Simulation summary

metacinnabar (HgS), Hg-site Ga (Ga_Hg), substitution level 1/27 by GGA-PBEsol -> ΔE_sub -0.91 eV
WMo3S3Se5 in Pm, No. 6, S-site P (P_S) (site 1 of 3), substitution level 1/6 by r2SCAN+D3(BJ) -> ΔE_sub 1.80 eV
CuGe3As4 in Pmn2_1, No. 31, As-site Sb (Sb_As) (site 1 of 3), substitution level 1/16 by vdW-DF2 (remark: doubtful: it includes the strain energy of another functional's geometry) -> ΔE_sub 0.19 eV
K3Na2I5 in Immm, No. 71, I-site Te (Te_I) (next to 4 K and 2 Na), substitution level 1/15 by r²SCAN -> ΔE_sub 2.56 eV
LiGaSi2O6 in C2/c, No. 15, Si-site Sb (Sb_Si), substitution level 1/8 by GGA-PBEsol -> ΔE_sub 6.63 eV
NiAs-type TiS, Ti-site Li (Li_Ti), substitution level 1/18 by HSE (remark: doubtful: it includes the strain energy of another functional's geometry) -> ΔE_sub 0.66 eV
LaPd2SbP in Cmme, No. 67, Pd-site Cu (Cu_Pd) (5-fold site), substitution level 1/12 by r2SCAN+SOC (remark: doubtful: it includes the strain energy of another functional's geometry) -> ΔE_sub 0.92 eV
6R-TaS2, Ta-site As (As_Ta) (site 2 of 2), substitution level 1/8 by LDA+SOC (remark: doubtful: it includes the strain energy of another functional's geometry) -> ΔE_sub 4.35 eV
AgCuIn2Se4 in I-42m, No. 121, Se-site Sb (Sb_Se), substitution level 1/16 by SG4 (remark: doubtful: it includes the strain energy of another functional's geometry) -> ΔE_sub 1.35 eV
Hf6IrSb2 in P31m, No. 157, Sb-site In (In_Sb), substitution level 1/6 by GGA-PBEsol -> ΔE_sub 1.31 eV
LaRh2NiB in P2/m, Co substituting for Ni, 1 in 6 by GGA-PBEsol -> ΔE_sub 0.25 eV
BaCu2O4 in I4_1/a, No. 88, O-site Cl (Cl_O), substitution level 1/16 by GGA-PBEsol -> ΔE_sub 1.00 eV
Sr4OCl6 in P6_3mc, No. 186, Sr-site Pb (Pb_Sr) (10-fold site), substitution level 1/16 by PET-OMat-S (machine-learned potential) -> ΔE_sub 3.75 eV
Ce3TiSb5 in P6_3/mcm, No. 193, Sb-site In (In_Sb) (8-fold site), substitution level 1/20 by PET-OMat-S (machine-learned potential) -> ΔE_sub 0.94 eV
La2ZnGa3Al4 in P-4m2, No. 115, Ga-site Hg (Hg_Ga) (5-fold site), substitution level 1/12 by WC (remark: doubtful: it includes the strain energy of another functional's geometry) -> ΔE_sub -0.53 eV
Pt3AuSb8 in R-3, No. 148, Sb-site Si (Si_Sb) (next to 1 Au, 2 Pt and 1 Sb), substitution level 1/16 by MACE-MPA-0 (machine-learned potential) -> ΔE_sub 0.47 eV
Cu2AlBS4 in I-4, No. 82, Al-site Sn (Sn_Al), substitution level 1/4 by HSE (remark: doubtful: it includes the strain energy of another functional's geometry) -> ΔE_sub 3.63 eV
Nb4FeP in P4/mcc, No. 124, Nb-site Mo (Mo_Nb), substitution level 1/16 by MACE-MPA-0 (machine-learned potential) -> ΔE_sub 0.29 eV
Si8Ge3Sn5 in P1, Pb substituting for Sn (next to 1 Ge and 3 Si), 1 in 10 by r²SCAN -> ΔE_sub 0.55 eV
PtAgBi6 in R-3, Cd substituting for Ag, 1 in 4 by r²SCAN -> ΔE_sub -0.08 eV
La2Rh4NiAs3 in C222, No. 21, Rh-site Au (Au_Rh) (site 2 of 3), substitution level 1/12 by r²SCAN -> ΔE_sub 1.30 eV
Au5Ag5Sn2 in C2/m, No. 12, Au-site Pd (Pd_Au) (next to 7 Ag, 3 Au and 2 Sn), substitution level 1/15 by r²SCAN (remark: doubtful) -> ΔE_sub -0.39 eV
Zr5Pb3As in P6_3/mcm, No. 193, As-site Sb (Sb_As), substitution level 1/4 by GGA-PBEsol -> ΔE_sub 1.43 eV
Ti2MoAlC2 in P6_3mc, No. 186, Al-site Ga (Ga_Al), substitution level 1/8 by HSE -> ΔE_sub -0.01 eV